Simulation summary

At the DFT (PBEsol) level, WAl (space group Cmcm) shows an electronic density of states near the Fermi level (within about 0.2 eV) of 0.607 states/eV per atom and a mean Fermi speed of 3.959 10⁵ m/s.

According to WC, strontium zincate (space group #123) has an enthalpy of formation of -2.01 eV/atom.

According to HSE06 hybrid DFT, Ti2Ni (space group I4/mmm) (+1.2% biaxial strain in the (001) plane) has an electronic density of states near the Fermi level (within about 0.2 eV) of 0.500 states/eV per atom, a mean Fermi speed of 5.050 10⁵ m/s, an E_strain of 2.120 meV atom⁻¹ and an average in-plane stress (tensile positive) of 2.275 GPa.

At the HISS+SOC level, Au₆In (space group #123) (with the lattice vectors of Au₆Ag) shows a calculated Eg of 0.00 eV.

According to HLE16, ordered CoPSe₀.₅S₀.₅ (space group #4) (remark: doubtful) has a mh* (harmonic average over directions) of 0.405 m_e.

According to r2SCAN50, Ga5N3O3 (space group Pmm2) has an atomic volume of 12.0 Å³ per atom.

According to MACE-MPA-0 (machine-learned potential), Sc₂Rh₂Zn (space group #71) has an atomic volume of 17.8 Å³ per atom.

At the DFT (PBEsol) level, MoWAu8 (space group Cmmm) shows an electronic density of states near the Fermi level (within about 0.2 eV) of 0.496 states/eV per atom, a Hill shear modulus of 46.02 GPa, an aggregate Young's modulus Y (VRH) of 128.2 GPa, a Poisson's ratio (Voigt–Reuss–Hill average) of 0.393, a longitudinal acoustic velocity (polycrystalline average) of 3.741 km s⁻¹ and an isotropic aggregate VS of 1.573 km s⁻¹.